DFT results

Compound, System, Theory, Remark, Result
freestanding (011)-oriented antipolar Pbca HfO2 thin film with a thickness of 8 cation layers, "indexing cell 10.0 Å × 5.2 Å × 5.0 Å, H2O uptake of 3 per 72 Å² per side", PBEsol on r2SCAN+rVV10 geometries, the same calculation in r2SCAN+rVV10 missed its lab check, "specific surface energy (mean of both faces, relative to the crystal and free H2O at 0 K) 0.50 J m⁻²; ΔE per adsorbed H2O with respect to the clean film (negative when adsorption is favored) -1.951 eV"
free-standing (112) slab of tetragonal (P42/nmc) Hf0.5Zr0.5O2 with 8 cation layers, "indexed on a 3.6 × 3.6 × 5.2 Å cell, Hf and Zr in alternate planes, with 1 × (3 O replaced by 2 N) on each face per 37 Å² cell", HSE06 on r2SCAN+rVV10 geometries, not checked against measurements; it may have no barrier to the lower form; only metastable, "specific surface energy (mean of both faces, relative to the crystal and free NH3 and H2O at 0 K) 3.31 J m⁻²; energy with respect to the bulk monoclinic (P21/c) phase and isolated NH3 and H2O molecules at 0 K 1071.6 meV per cation; magnitude of the vacuum-level step across the film 0.08 eV"
a free-standing (111) film of 10 cation layers cut from polar orthorhombic (Pca21) ZrO2, "polar axis c, with 1 × (F⁻ added on the positive face and O replaced by F on the negative face) per 46 Å² cell", PBEsol on r2SCAN+rVV10 geometries, not checked against measurements, "specific surface energy (mean of both faces, relative to the crystal and free HF and H2O at 0 K) 0.77 J m⁻²; energy with respect to the bulk monoclinic (P21/c) phase and isolated HF and H2O molecules at 0 K 162.8 meV per cation; energy of the uncleaved crystal above the bulk monoclinic phase (space group P21/c) 52.3 meV per cation; formation energy per surface charge pair from the bare film and HF, with H2O as byproduct (negative values are favorable) -3.788 eV; vacuum level of the positively polarized surface relative to the negatively polarized surface 0.35 eV"
freestanding anatase (I41/amd) TiO2 (110) slab with 18 cation layers, pristine surface, HSE06 on r2SCAN+rVV10 geometries, not checked against measurements, specific surface energy (mean of both faces) 1.23 J m⁻²; magnitude of the vacuum-level step across the film 0.00 eV